First-principles data

crystal & space group & case & method & Bader charge on Cl for defect charge state q = +1 [e] & Bader charge on Cl for defect charge state q = -1 [e] \\
\hline
Al4Sb3As & P-43m & interstitial Cl, an ordered alloy & r2SCAN+rVV10 & -0.73 & -1.04 \\